Calculated properties

crystal; symmetry; lab value; method; result
Ti3Pt5; Fmmm; -; r2SCAN; computed energy gap including spin-orbit interaction 0.00 eV
manganese disilicide (MnSi2); I4/mmm; MnSi2 (phase not stated): density 5.24 g/cm³ (286 K); r2SCAN; "G-modulus 140 GPa; modulus of elasticity 331 GPa; lateral contraction ratio ν 0.18; mass density 5.29 g/cm3; modulus of hydrostatic compression 172 GPa; universal anisotropy index A^U 0.93"
Ca2YNpN4; P2/m; -; r2SCAN; net spin moment 0.2 μB per atom
AcPaMo2O8; I-4; -; r²SCAN+U; "in-plane (ab) electron effective mass 4.7 m0; electron m* (∥ c) 8.6 m0"
Zr5Rh4Cu; P4/mmm; -; r2SCAN; "mean Bader effective charge QB of Zr 1.52 e; mean Bader effective charge QB of Rh -1.60 e; mean Bader effective charge QB of Cu -1.22 e"
c-trizirconium tetranitride; I-43d; -; r2SCAN; "average Bader volume of Zr 10.3 Å3; average Bader volume of N 11.8 Å3"
CdUMoO6; P4_2nm; -; HSE06; computed Eg 1.6 eV
La4Pt3Si; Pmm2; -; r2SCAN; "11 component of the elastic stiffness tensor in Voigt notation 121 GPa; 12 component of the elastic stiffness tensor in Voigt notation 74.5 GPa; 13 component of the elastic stiffness tensor in Voigt notation 63.9 GPa; 22 component of the elastic stiffness tensor in Voigt notation 108 GPa; 23 component of the elastic stiffness tensor in Voigt notation 72.0 GPa; 33 component of the elastic stiffness tensor in Voigt notation 96.8 GPa"
CaHf(AsO4)2; C2/m; -; r2SCAN; "44 component of the elastic stiffness tensor in Voigt notation 58.7 GPa; 55 component of the elastic stiffness tensor in Voigt notation 49.8 GPa; 66 component of the elastic stiffness tensor in Voigt notation 33.1 GPa; 15 component of the elastic stiffness tensor in Voigt notation 23.9 GPa; 25 component of the elastic stiffness tensor in Voigt notation 18.9 GPa; 35 component of the elastic stiffness tensor in Voigt notation 8.6 GPa"
MgAg4Sb2; R-3m; -; r2SCAN; ρλ along the worst axis 34.6 ×10⁻¹⁶ Ω m²
Ba7BiS5; Cmcm; -; r²SCAN+rVV10; DOS at EF 0.19 per eV per atom
strontium diazide (Sr(N3)2); Fddd; -; GW (G0W0@r²SCAN); "computed direct band gap 6.98 eV; Z(VBM) 0.80; Z(CBM) 0.83; computed energy gap including spin-orbit interaction 6.95 eV; computed SOC-corrected minimum direct gap 6.98 eV"
Cs3CoF5; I4/mcm; -; r²SCAN+U; "minimum cobalt–fluorine bond distance d_min 1.92 Å; minimum cesium–fluorine bond distance d_min 2.93 Å"
Ti4W2C3As3; C2/c; -; r2SCAN; E_form -0.8 eV per atom
YScGa; Pnma; -; r2SCAN; "mean Bader effective charge QB of Y 1.43 e; mean Bader effective charge QB of Sc 1.20 e; mean Bader effective charge QB of Ga -2.63 e"
VPt6Al; P4/mmm; -; r2SCAN; "Fermi-level density of states g(EF) in the presence of SOC 0.56 per eV per atom; cohesive energy with SOC 5.51 eV per atom"
Sb2Po2Se; R-3m; -; r²SCAN+rVV10; "CIELAB lightness 88; color coordinate a* 0.00; b* value -1; CIELAB chroma C* 1"
EuRh2GeSi; I4mm; -; HSE06; computed Eg 0.0 eV
PrHI2; R3m; -; r²SCAN+rVV10; E_form -1.4 eV per atom
RbSn2MoF8; P-1; -; r²SCAN+U; "minimum molybdenum–fluorine bond distance d_min 2.05 Å; minimum tin–fluorine bond distance d_min 2.16 Å; minimum rubidium–fluorine bond distance d_min 2.71 Å"
Zr3NbC2N2; R-3m; -; r2SCAN; "11 component of the elastic stiffness tensor in Voigt notation 494 GPa; 12 component of the elastic stiffness tensor in Voigt notation 130 GPa; 13 component of the elastic stiffness tensor in Voigt notation 161 GPa; 33 component of the elastic stiffness tensor in Voigt notation 474 GPa; 44 component of the elastic stiffness tensor in Voigt notation 196 GPa; 14 component of the elastic stiffness tensor in Voigt notation -28.2 GPa"
Nb2V4Mo3; C2/m; -; r2SCAN; "average Bader volume of Nb 15.9 Å3; average Bader volume of V 12.1 Å3; average Bader volume of Mo 18.6 Å3"
MnRhPdPt; Pmmm; -; r2SCAN; "minimum manganese–rhodium bond distance d_min 2.72 Å; minimum palladium–platinum bond distance d_min 2.72 Å"
CsBiS2; R-3m; -; r²SCAN shifted to the HSE06 gap + SOC; "computed onset energy in excess of the band gap Eg 0.50 eV; photon energy at which the direct absorption coefficient reaches 10 μm⁻¹ 2.28 eV; coefficient of direct absorption for 589 nm light 3.5 per μm; ideal solar cell efficiency for a 0.5 μm thick absorber with direct absorption only 17.1 %"
Sr2RhBiN; P4/mmm; -; r²SCAN+rVV10; "mean Bader effective charge QB of Sr 1.39 e; mean Bader effective charge QB of Rh -0.16 e; mean Bader effective charge QB of Bi -1.33 e; mean Bader effective charge QB of N -1.29 e"
ordered MnFe2Ge0.25Si0.75; R-3m; -; r2SCAN; "Mn 3d contribution to N(EF) in states per eV per Mn atom 0.46; Fe 3d contribution to N(EF) in states per eV per Fe atom 0.77; Ge 4s contribution to N(EF) in states per eV per Ge atom 0.009; Ge 4p contribution to N(EF) in states per eV per Ge atom 0.087; Si 3p contribution to N(EF) in states per eV per Si atom 0.089"
CaS3O10; P2_1/c; -; r2SCAN; "mean Bader effective charge QB of Ca 1.74 e; mean Bader effective charge QB of S 3.97 e; mean Bader effective charge QB of O -1.37 e"
MnNiPd2; P4/mmm; -; r2SCAN; "manganese site moment 4.02 μ_B; nickel site moment 0.83 μ_B; palladium site moment 0.31 μ_B"
AgScCr2O8; I-4m2; -; r²SCAN shifted to the HSE06 gap; "computed onset energy in excess of the band gap Eg 0.44 eV; photon energy at which the direct absorption coefficient reaches 10 μm⁻¹ 2.54 eV; coefficient of direct absorption for 589 nm light 0.47 per μm; ideal solar cell efficiency for a 0.5 μm thick absorber with direct absorption only 14.9 %"
Cs2MnSnTe4; Fddd; -; r²SCAN+rVV10; "Vzz(Cs) 3.69 ×10²¹ V/m²; asymmetry parameter η of the Cs EFG tensor 0.97; size of the Cs NMR quadrupolar coupling CQ 0.306 MHz; highest NQR transition frequency for Cs 0.059 MHz; Vzz(Mn) -0.72 ×10²¹ V/m²; asymmetry parameter η of the Mn EFG tensor 0.40"
Hf2AlB2; Cmmm; -; r2SCAN; "Fermi-level density of states g(EF) in the presence of SOC 0.26 per eV per atom; cohesive energy with SOC 6.36 eV per atom"
K2AgZnCl5; Cmc21; -; r²SCAN+rVV10; "average Bader volume of K 20.1 Å3; average Bader volume of Ag 20.4 Å3; average Bader volume of Zn 12.2 Å3; average Bader volume of Cl 30.3 Å3"